Simulation summary

Compound; Symmetry; System; Method; Remark; Result
GaSbTe; R-3m; -; r²SCAN+rVV10; -; "density 5.52 g/cm³; energy above competing phases 33 meV/atom; cohesive energy 3.02 eV/atom; states at Fermi level 0.02 per eV per atom"
vanadium chromium carbide (VCr2C); Cmcm; (023) facet, NM calculation; r2SCAN; -; work function 4.64 eV
AlGeN3Zn; P61; -; r2SCAN; -; energy of formation -0.75 eV per atom
AlCu2Mn Heusler alloy(111) slab; Fm-3m; -; r2SCAN; -; surface energy 1.83 J/m²
Br7CdLi7Mn6Se7; P3; -; r²SCAN+U+rVV10; -; "largest atomic moment 4.38 μB; magnetisation 0.00 T; lead of parallel spins over the best other order -44 meV per magnetic atom"
GeMoO4; P-1; (110) surface; r2SCAN; -; surface energy 0.97 J/m²
V2Cr3Si; P-3m1; -; r2SCAN; -; energy of formation -0.18 eV per atom
palladium germanide (Pd7Ge); Fm-3m; -; r2SCAN; -; "density 11.44 g/cm³; energy above competing phases 48 meV/atom; cohesive energy 4.26 eV/atom; states at Fermi level 1.21 per eV per atom"
intermetallic Co7Ni; Fm-3m; -; r2SCAN; -; "largest atomic moment 1.99 μB; magnetisation 1.86 T; size of the spin polarisation at Fermi level 68 %; lead of parallel spins over the best other order 117 meV per magnetic atom"
zinc gallium oxide (ZnGa2O2); P21/c; -; r²SCAN+rVV10; -; energy of formation -1.40 eV per atom
Li4MnS9Ta3Ti; R3m; -; r²SCAN+rVV10; -; energy of formation -1.44 eV per atom
Ba2KNb2O9Ru; P-3m1; -; r2SCAN; -; volume 13.1 Å³ per atom
intermetallic Rb2PtHg; Fm-3m; -; r2SCAN; -; "density 7.08 g/cm³; cohesive energy 1.93 eV/atom"
B20 MnSi; P213; double counting: fixed, bands: pbesol, kelvin: 300; PBEsol+DMFT at 300 K with a fixed double counting; -; magnetic ions' share of the states at the poorer edge of the gap by DMFT, taken as 0 if there is no gap or a wide band sets it 0.00 %
In6O7Si2; P-3; -; r2SCAN; -; "density 4.89 g/cm³; energy above competing phases 105 meV/atom; cohesive energy 4.63 eV/atom"
intermetallic CrCoAl2; P4/mmm; -; PBEsol; -; energy of formation -0.28 eV per atom
LaCo2AlO5; P-1; -; HSE06; the magnetic order is undecided; "largest atomic moment 2.62 μB; magnetisation 0.00 T; lead of parallel spins over the best other order -36 meV per magnetic atom"
P2Se6Sr; P21; -; r2SCAN; -; volume 28.4 Å³ per atom
MnB3; P-6m2; double counting: fixed, bands: pbesol, kelvin: 600; PBEsol+DMFT at 600 K with a fixed double counting, paramagnetic; -; "paramagnet's gap by DMFT 0.0 eV; mass enhancement by DMFT 1.33; electronic heat capacity coefficient γ by DMFT, per formula unit 3.5 mJ/(mol K²); paramagnet's largest lasting local moment along one axis by DMFT 0.22 μB; largest instantaneous local moment along one axis by DMFT 1.86 μB"
thallium iron oxide (TlFeO2); P21; -; r2SCAN; -; "shear modulus 16 GPa; Young's modulus 39 GPa"
iron vanadium oxide (Fe2VO5); C2/c; transition: Néel; r²SCAN disordered spins; -; mean-field Néel temperature from disordered spins 581 K
AsF5MnSr3; P4/nmm; -; r²SCAN+U; -; volume 17.7 Å³ per atom
TiVAl4; I41md; -; PBEsol; -; volume 14.9 Å³ per atom
MoGe3P5; P23; -; r²SCAN+rVV10; -; net moment 0.00 μB per atom
PaSb; R-3m; -; r²SCAN+rVV10; -; "density 9.88 g/cm³; energy above competing phases 42 meV/atom; cohesive energy 5.40 eV/atom; states at Fermi level 0.26 per eV per atom"
nickel boride (NiB3); P21; -; r2SCAN; -; net moment 0.00 μB per atom
ZrMoO5; C2/c; -; r2SCAN; -; energy of formation -2.71 eV per atom
iron nickel palladium arsenide (Fe2Ni2PdAs4); P21/m; -; r²SCAN+rVV10; -; "largest atomic moment 2.88 μB; magnetisation 0.00 T; size of the spin polarisation at Fermi level 0.00 %; lead of parallel spins over the best other order -16 meV per magnetic atom"
manganese chromium sulfide (MnCr2S4); C2/m; -; HSE06; -; calculated band gap 1.87 eV
AgGeBr3; P1; -; r²SCAN+rVV10; -; energy of formation -0.49 eV per atom
AlBrO; Pca21; -; rev-vdW-DF2; -; volume 20.3 Å³ per atom
pyrochlore Bi2O7Tc2; -; -; r²SCAN+rVV10; -; energy of formation -1.57 eV per atom